{"compound": "La7YNb24O72", "space_group": "Cm", "method": "r²SCAN", "ΔHf [eV/atom]": -3.1}
{"compound": "tetragonal AgIn3As2Te2", "space_group": "#115", "method": "HSE06+D3", "V/N [A^3/atom]": 30}
{"compound": "Ba4Pt", "space_group": "P2/m", "system": "(100) surface", "method": "r²SCAN+rVV10", "work function [eV]": 2.5}
{"compound": "rhombohedral Ag3BO3", "space_group": "#167", "method": "r²SCAN", "bulk elastic modulus [GPa]": 79}
{"compound": "triclinic Pd8SiSe15O40", "space_group": "#1", "method": "HSE06+D3", "calculated bandgap energy [eV]": 2.9}
{"compound": "Sc6Cu2O", "space_group": "C2/m", "method": "r²SCAN", "ρ_calc [g cm⁻³]": 4.16, "decomposition energy ΔEd (compound minus competing phases) [meV per atom]": 60, "cohesive energy Ec [eV/atom]": 4.70, "electronic density of states at the Fermi level N(EF) [per eV per atom]": 0.76}
{"compound": "hexagonal Li3Ag3Sn", "space_group": "#176", "system": "(0001) facet", "method": "the study of adsorption in HSE06 (starting from r²SCAN+rVV10's structures)", "HSE06 ΔE_ads(H) [eV]": -0.33}
{"compound": "rhombohedral ScAsO3", "space_group": "#160", "method": "r²SCAN", "ρ_calc [g cm⁻³]": 3.84, "decomposition energy ΔEd (compound minus competing phases) [meV per atom]": 29, "cohesive energy Ec [eV/atom]": 5.62}